- Cs2CeGe2O6 (R-3m): r2SCAN+U unsigned quadrupole coupling constant (QCC) of O 5.25 MHz, highest-frequency O NQR line 1.57 MHz